Calculations on the etch step (*Si)2GeCl2 + HCl(g) → (*Si)GeCl3 + *SiH (HCl breaking the Ge-Si back bond; once the site has reacted with 1 Cl2; Ge in place of the reacting Si atom) on Si(100)-(2×1), with one Cl on each dimer atom (1.18 nm² cell) with rev-vdW-DF2//r²SCAN+rVV10 (remark: not checked against measurements; includes the strain of a crowded layer) yield a binding energy of the reactant on the surface before reaction (negative if bound) of -0.27 eV and a reaction energy relative to the separated reactants of -0.57 eV. With HSE06-D3(BJ)//r²SCAN+rVV10 with a ωB97M-V cluster correction, we obtain for the etch step (*O)SiF3 + MeOH(g) → *OH + SiF3(OCH3)(g) (MeOH breaking the last Si-O back bond; once the site has reacted with 1 HF) on geminal-silanol-terminated α-quartz SiO2(0001) (9.7 OH nm⁻²) (1.44 nm² cell) (remark: not checked against measurements) an initial-state adsorption energy E_ad (negative for binding) of -0.66 eV, a relative energy of the separated products (separated reactants = 0) of 0.34 eV and a reaction energy from separated reactants to adsorbed products of -0.01 eV. Calculations on the reaction Ge2H6(g) + H* → GeH3* + GeH4(g) (exchange with a surface group; the molecule's Ge atom gives one of its own H atoms to the leaving group, and takes the surface's) at a surface Si atom on Si(001)-(2×1):H with a single Ge atom directly beneath the reaction site (2.36 nm² cell) with RPBE//r²SCAN+rVV10 (remark: not checked against measurements) yield a pre-reaction adsorption energy, negative when bound of 0.38 eV, a reaction energy after desorption of the gaseous product, relative to the separated reactants of 0.03 eV, a reaction energy from separated reactants to adsorbed products, before desorption of 0.12 eV and a ΔE_des of the gaseous product of -0.09 eV. With r²SCAN+rVV10, we obtain for the reaction BH3(g) → BH2* + H* (dissociative adsorption) at the two atoms of one dimer (bare Ge and bare Ge) on chlorine-passivated (2×1) reconstruction of the germanium (001) surface, outside the reaction site (2.56 nm² cell) (remark: not checked against measurements) a pre-reaction adsorption energy, negative when bound of -1.50 eV. With RPBE//r²SCAN+rVV10, we obtain for the reaction N-H* + ZnEt2 → N-ZnEt* + C2H6 (first ligand exchange) on β-Si3N4(0001) with mixed NH2 (6.0 per nm²) and NH (6.0 per nm²) termination (1.50 nm² cell) (remark: not checked against measurements) a pre-reaction adsorption energy, negative when bound of 0.39 eV, a reaction energy after desorption of the gaseous product, relative to the separated reactants of -0.46 eV, an overall reaction energy at the best site found, separated reactants to separated products of -0.30 eV, a reaction energy from separated reactants to adsorbed products, before desorption of -0.27 eV and a ΔE_des of the gaseous product of -0.19 eV.